formula, space group, case, method, remark, result
Tl2P2S6, Immm, holes in the valence band, HSE06 with spin–orbit coupling, -, Seebeck coefficient at 900 K and a carrier concentration of 1e+18 cm⁻³ 777 μV K⁻¹; Seebeck coefficient at 900 K and a carrier concentration of 1e+19 cm⁻³ 579 μV K⁻¹; Seebeck coefficient at 900 K and a carrier concentration of 1e+20 cm⁻³ 380 μV K⁻¹; Seebeck coefficient at 900 K and a carrier concentration of 1e+21 cm⁻³ 179 μV K⁻¹
chalcopyrite CuInS2, I-42d, electrons, r2SCAN with spin–orbit coupling, "The undoped crystal's own electrons and holes change the coefficient by 10 μV/K or more up to 10¹⁸ per cm³ at 600 K and up to 10¹⁹ at 900 K, and the second set's often at heavier doping and lower temperature too. Those values hang on the gap, and on giving electrons and holes the same relaxation time. r2SCAN usually makes a gap too narrow. HSE06 gives these bands a gap of 1.19 eV", Seebeck coefficient at 900 K and a carrier concentration of 1e+18 cm⁻³ -146 μV K⁻¹; Seebeck coefficient at 900 K and a carrier concentration of 1e+19 cm⁻³ -156 μV K⁻¹; Seebeck coefficient at 900 K and a carrier concentration of 1e+20 cm⁻³ -74 μV K⁻¹
kesterite Ag2ZnGeSe4, -, holes in the valence band, HSE06 with spin–orbit coupling, -, Seebeck coefficient at 900 K and a carrier concentration of 1e+18 cm⁻³ 682 μV K⁻¹; Seebeck coefficient at 900 K and a carrier concentration of 1e+19 cm⁻³ 486 μV K⁻¹; Seebeck coefficient at 900 K and a carrier concentration of 1e+20 cm⁻³ 297 μV K⁻¹; Seebeck coefficient at 900 K and a carrier concentration of 1e+21 cm⁻³ 140 μV K⁻¹
NaYMgWO6, P2_1, negative charge carriers (e⁻), r2SCAN with spin–orbit coupling, "The electrons are so heavy that they may hop rather than move in bands, which the calculation assumes", Seebeck coefficient at 900 K and a carrier concentration of 1e+18 cm⁻³ -833 μV K⁻¹; Seebeck coefficient at 900 K and a carrier concentration of 1e+19 cm⁻³ -635 μV K⁻¹; Seebeck coefficient at 900 K and a carrier concentration of 1e+20 cm⁻³ -437 μV K⁻¹; Seebeck coefficient at 900 K and a carrier concentration of 1e+21 cm⁻³ -239 μV K⁻¹
norsethite BaMg(CO3)2, R-3c, holes in the valence band, r2SCAN with spin–orbit coupling, -, Seebeck coefficient at 900 K and a carrier concentration of 1e+18 cm⁻³ 774 μV K⁻¹; Seebeck coefficient at 900 K and a carrier concentration of 1e+19 cm⁻³ 576 μV K⁻¹; Seebeck coefficient at 900 K and a carrier concentration of 1e+20 cm⁻³ 378 μV K⁻¹; Seebeck coefficient at 900 K and a carrier concentration of 1e+21 cm⁻³ 190 μV K⁻¹
Cd3ZnTe4, P-43m, electrons, HSE06 with spin–orbit coupling, -, Seebeck coefficient at 900 K and a carrier concentration of 1e+18 cm⁻³ -355 μV K⁻¹; Seebeck coefficient at 900 K and a carrier concentration of 1e+19 cm⁻³ -173 μV K⁻¹
HfS2, R-3m, holes in the valence band, HSE06 with spin–orbit coupling, -, Seebeck coefficient at 900 K and a carrier concentration of 1e+18 cm⁻³ 714 μV K⁻¹; Seebeck coefficient at 900 K and a carrier concentration of 1e+19 cm⁻³ 516 μV K⁻¹; Seebeck coefficient at 900 K and a carrier concentration of 1e+20 cm⁻³ 318 μV K⁻¹; Seebeck coefficient at 900 K and a carrier concentration of 1e+21 cm⁻³ 133 μV K⁻¹
ThTa2O7, C2/m, negative charge carriers (e⁻), HSE06 with spin–orbit coupling, -, Seebeck coefficient at 900 K and a carrier concentration of 1e+18 cm⁻³ -664 μV K⁻¹; Seebeck coefficient at 900 K and a carrier concentration of 1e+19 cm⁻³ -466 μV K⁻¹; Seebeck coefficient at 900 K and a carrier concentration of 1e+20 cm⁻³ -268 μV K⁻¹; Seebeck coefficient at 900 K and a carrier concentration of 1e+21 cm⁻³ -86 μV K⁻¹
BeCdSi2As4, I-4, holes in the valence band, HSE06 with spin–orbit coupling, -, Seebeck coefficient at 900 K and a carrier concentration of 1e+18 cm⁻³ 662 μV K⁻¹; Seebeck coefficient at 900 K and a carrier concentration of 1e+19 cm⁻³ 466 μV K⁻¹; Seebeck coefficient at 900 K and a carrier concentration of 1e+20 cm⁻³ 281 μV K⁻¹; Seebeck coefficient at 900 K and a carrier concentration of 1e+21 cm⁻³ 136 μV K⁻¹
Na2CdSn, P63/mmc, holes, HSE06 with spin–orbit coupling, -, Seebeck coefficient at 900 K and a carrier concentration of 1e+18 cm⁻³ 4 μV K⁻¹; Seebeck coefficient at 900 K and a carrier concentration of 1e+19 cm⁻³ 7 μV K⁻¹; Seebeck coefficient at 900 K and a carrier concentration of 1e+20 cm⁻³ 34 μV K⁻¹; Seebeck coefficient at 900 K and a carrier concentration of 1e+21 cm⁻³ 73 μV K⁻¹
Li2Sr6Cr2ON8, P-1, negative charge carriers (e⁻), HSE06 with spin–orbit coupling, -, Seebeck coefficient at 900 K and a carrier concentration of 1e+18 cm⁻³ -752 μV K⁻¹; Seebeck coefficient at 900 K and a carrier concentration of 1e+19 cm⁻³ -554 μV K⁻¹; Seebeck coefficient at 900 K and a carrier concentration of 1e+20 cm⁻³ -357 μV K⁻¹; Seebeck coefficient at 900 K and a carrier concentration of 1e+21 cm⁻³ -168 μV K⁻¹
NaTbSe2, R-3m, holes, r2SCAN with spin–orbit coupling, -, Seebeck coefficient at 900 K and a carrier concentration of 1e+18 cm⁻³ 680 μV K⁻¹; Seebeck coefficient at 900 K and a carrier concentration of 1e+19 cm⁻³ 482 μV K⁻¹; Seebeck coefficient at 900 K and a carrier concentration of 1e+20 cm⁻³ 291 μV K⁻¹; Seebeck coefficient at 900 K and a carrier concentration of 1e+21 cm⁻³ 126 μV K⁻¹